an isolated pair of neutral Li and Zr atoms, lowest electronic state found by scalar-relativistic r²SCAN => E(next) − E(lowest) for the electron configurations found at R = 2 Å 0.11 eV, E(next) − E(lowest) for the electron configurations found at R = 2.2 Å 0.02 eV, E(next) − E(lowest) for the electron configurations found at R = 2.4 Å 0.12 eV